r2SCAN+rVV10, from the optical spectrum run on ArZrCl3 (P63/mmc) finished: ħω_p (Drude) = 2.42 eV
r2SCAN, from the optical spectrum run on BaAg5 (P6/mmm) finished: ħω_p (Drude) = 5.17 eV
r2SCAN, from the optical spectrum run on MgSn2 (I4_1/amd) finished: ħω_p (Drude) = 6.69 eV
r2SCAN, from the optical spectrum run on CsRb2 (P63/mmc), wavelength: 633, thickness: 10 finished: ħω_p (Drude) = 3.39 eV